4H-SiC, substitutional titanium impurity at the carbon site (TiC), 4H, hexagonal C site, q=+1, 1 unpaired e⁻, Ti in a vacancy–interstitial-like position, 1·10²⁰ defects per cm³, free-carrier scattering neglected
functional: HSE06 (partly with r2SCAN force constants) + T-matrix and Boltzmann transport
remark: the same calculation in r2SCAN missed its lab check on dopants that give free carriers; leaves out scattering by the defect's spin or reorientation; from a small supercell, whose images affect the defect strongly
mean inverse phonon lifetime at 2 THz from the defect mass difference alone: 0.12 ns⁻¹
mean inverse phonon lifetime at 3 THz from the defect mass difference alone: 0.72 ns⁻¹
mean inverse phonon lifetime at 4 THz from the defect mass difference alone: 2.8 ns⁻¹
mean inverse phonon lifetime at 6 THz from the defect mass difference alone: 29 ns⁻¹
mean inverse phonon lifetime at 8 THz from the defect mass difference alone: 100 ns⁻¹
mean inverse phonon lifetime at 12 THz from the defect mass difference alone: 39 ns⁻¹

bixbyite In2O3, substitutional lithium impurity at the indium site (LiIn), In site of C2 symmetry, charge state +1, 1 unpaired electrons, carrier scattering excluded, 1×10^20 cm^-3 defects
functional: PBEsol (partly with r2SCAN force constants) + T-matrix and Boltzmann transport
remark: the same calculation in r2SCAN missed its lab check on dopants that give free carriers; leaves out scattering by the defect's spin or reorientation
mean inverse phonon lifetime at 0.5 THz from the defect mass difference alone: 0.015 ns⁻¹
mean inverse phonon lifetime at 1 THz from the defect mass difference alone: 0.21 ns⁻¹
mean inverse phonon lifetime at 1.5 THz from the defect mass difference alone: 0.98 ns⁻¹
mean inverse phonon lifetime at 2 THz from the defect mass difference alone: 2.8 ns⁻¹
mean inverse phonon lifetime at 3 THz from the defect mass difference alone: 11 ns⁻¹
mean inverse phonon lifetime at 4 THz from the defect mass difference alone: 35 ns⁻¹

GaInZnO4 in R3m, no. 160, substitutional lead impurity at the zinc site (PbZn), ordered model, q = +2, n_def = 1×10²⁰ cm⁻³, without phonon-carrier scattering
functional: HSE06 (partly with r2SCAN force constants) + T-matrix and Boltzmann transport
remark: the same calculation in r2SCAN missed its lab check on dopants that give free carriers; the real, disordered material conducts heat much less well
mean inverse phonon lifetime at 0.5 THz from the defect mass difference alone: 0.025 ns⁻¹
mean inverse phonon lifetime at 1 THz from the defect mass difference alone: 0.55 ns⁻¹
mean inverse phonon lifetime at 1.5 THz from the defect mass difference alone: 5.4 ns⁻¹
mean inverse phonon lifetime at 2 THz from the defect mass difference alone: 64 ns⁻¹
mean inverse phonon lifetime at 3 THz from the defect mass difference alone: 38 ns⁻¹
mean inverse phonon lifetime at 4 THz from the defect mass difference alone: 46 ns⁻¹

monoclinic Ga2O3, substitutional cerium impurity at the gallium site (CeGa), octahedral Ga site, +1 charge state, free-carrier scattering neglected, defect concentration 1×10²⁰ cm⁻³
functional: PBEsol (partly with r2SCAN force constants) + T-matrix and Boltzmann transport
remark: the same calculation in r2SCAN missed its lab check on dopants that give free carriers; the longest shear waves are probably too slow
mean inverse phonon lifetime at 1 THz from the defect mass difference alone: 0.11 ns⁻¹